Simulation summary

[MACE-MPA-0+D3(BJ) (machine-learned potential)] MgHgS₂ [#156]: volume = 24.2 Å³/atom
[r²SCAN+rVV10] Cu₅Pd [#123]: volume = 11.9 Å³/atom